PdSeBr (C2/m)
functional: DFT-HSE06
calculated electronic band gap: 1.43 eV